- tetragonal RuAl2 (I4/mmm, no. 139), (110)-oriented surface, 8.9 Å thick: DFT (PBE) work function 4.42 eV
- hexagonal TaNbC2 (P-6m2, no. 187), (11-20)-oriented surface, 4.5 Å thick: r2SCAN meta-GGA work function 3.93 eV
- WSi2, (110) film, about 9 Å thick, with Mo for the outermost W: DFT (PBEsol) work function 4.34 eV
- hexagonal Cr2AsSb (P-6m2, no. 187), (11-20)-oriented surface, 3.8 Å thick: BLYP work function 4.70 eV
- Ti5VN6 (C2/m), (100) surface, 6.3 Å film: DFT-LDA work function 3.22 eV
- Ti2CN (P4/mmm), (110) surface, 4.2 Å film: DFT (PBEsol) work function 3.34 eV
- trigonal Pt2Al3 (P-3m1, no. 164), (10-10)-oriented surface, 14.6 Å thick: DFT (PBE) work function 4.61 eV
- orthorhombic PtSi (Pnma, no. 62), (010)-oriented surface, 5.5 Å thick: DFT (PBE) work function 4.80 eV; vs measured: PtSi (Pnma): work function 5.4 eV (approximate mid-value of reported values)
- BP, neutral P vacancy in a sheet, 32-atom cell: DFT-LDA work function 4.62 eV
- epsilon-FeSi (P213), (001) surface, 6.6 Å film: DFT (PBE) (remark: doubtful) work function 4.67 eV
- orthorhombic LiSr2Ge3 (Pnnm, no. 58), (010)-oriented surface, 11.7 Å thick: DFT (PBEsol) work function 2.50 eV
- hexagonal CoAg (P-6m2, no. 187), (11-20)-oriented surface, 5.3 Å thick: optB88-vdW work function 4.29 eV
- orthorhombic Ag2PdSn (Pmmn, no. 59), (100)-oriented surface, 9.4 Å thick: DFT (PBEsol) work function 4.71 eV
- TiCu, (100)-cut slab, ≈8-Å-thick layer: DFT (PBE) work function 3.55 eV
- monoclinic ZrSe3 (P21/m, no. 11), 2D sheet, 2L: PBE+D3(BJ) work function 5.15 eV
- Hf2TiN3 (C2/m), (100) surface, 6.6 Å film: DFT (PBEsol) work function 2.54 eV
- tetragonal Be2Cd3S4Te (I-4m2, no. 119), (100)-oriented surface, 5.8 Å thick: PBE+D3(BJ) (remark: doubtful) work function 4.08 eV
- orthorhombic Ta3CN2 (Amm2, no. 38), (010)-oriented surface, 18.5 Å thick: DFT (PBE) work function 4.43 eV
- tetragonal W2GeSi3 (P4mm, no. 99), (110)-oriented surface, 4.6 Å thick: DFT (PBE) work function 4.61 eV
- orthorhombic HfZr3N4 (Imm2, no. 44), (100)-oriented surface, 6.3 Å thick: r2SCAN meta-GGA work function 3.85 eV
- trigonal Co2Pd (P-3m1, no. 164), (11-20)-oriented surface, 5.3 Å thick: DFT (PBE) work function 4.45 eV
- monoclinic TaSnSe4 (P2/m, no. 10), 2D sheet, 3L: DFT-LDA work function 5.59 eV
- rhombohedral FeMnSSe (R3m, no. 160), (11-20)-oriented surface, 5.2 Å thick: DFT (PBEsol) work function 4.41 eV
- CaGa2, (10-10)-cut slab, around 8 angstroms thick, outermost gallium swapped out for aluminum: r2SCAN meta-GGA work function 4.53 eV
- trigonal CoAgAs2 (P-3m1, no. 164), (11-20)-oriented surface, 7.6 Å thick: DFT-LDA work function 4.99 eV
- NbS2 (P-3m1), sheet, 4 layers: PBE+D2 work function 5.40 eV
- orthorhombic BaSi (Cmcm, no. 63), (100)-oriented surface, 9.9 Å thick: optB88-vdW work function 1.38 eV
- hexagonal PtSn, (11-20)-oriented surface, 6.2 Å thick: DFT (PBEsol) work function 4.67 eV
- AlCu (R-3m), (10-10) surface, 4.0 Å film: DFT (PBE) work function 4.38 eV
- trigonal TiSSe (P3m1, no. 156), 2D sheet, thickness 1 layer: PBE+D3(BJ) (remark: doubtful) work function 5.39 eV
- cubic V4GaS8, (001)-oriented surface, 14.4 Å thick: DFT (PBEsol) work function 5.25 eV
- tetragonal IrPdGe (P4/nmm, no. 129), (100)-oriented surface, 5.8 Å thick: DFT (PBE) work function 4.86 eV